metal-insulator-metal stack (amorphous HfO₂, TiN(001) electrodes), Ti atom (bonded to 5 N at 2.03 to 2.12 Å; 2.2 Å from the defect's centre; 2.1 Å into the electrode from the electrode's outer plane) at an N vacancy (4.2 Å into the electrode from the electrode's outer plane) in a stack
functional: r²SCAN
remark: one small model of the interface; the stack has a lower, rebuilt form
Bader charge of Ti (ground state): 1.56 e

bare TiN(100) surface, surface Ti atom (bonded to 5 N, and to F of the adsorbate; 0.1 Å below the adsorbate-free surface's top heavy atom; one of 2 alike) beside reacted octafluorocyclobutane (split into C4F6 (on Ti) and 2 × F (on Ti)), adsorbed at an areal density of 0.86/nm²
functional: r²SCAN on r²SCAN+rVV10 geometries
remark: other products may be lower
Bader charge of Ti (ground state): 1.85 e
Bader charge of Ti (with the core hole, counting its charge): 1.48 e

Ta2N (P-31m), Ti migration by the interstitial mechanism
functional: r²SCAN
Bader charge of Ti (at the transition state): 0.32 e
magnetic moment of Ti (at the transition state): 0.0 μB
relaxation volume (at the transition state): 16.8 Å³
shortest Ti-N distance (at the transition state): 2.37 Å
shortest Ti-Ta distance (at the transition state): 2.39 Å

Ti adatom on suspended graphene with a V_4 vacancy (a C atom plus its three nearest neighbours), adatom at its binding site
functional: r²SCAN+rVV10
Bader charge of Ti: 1.58 e
shortest Ti-C distance: 1.98 Å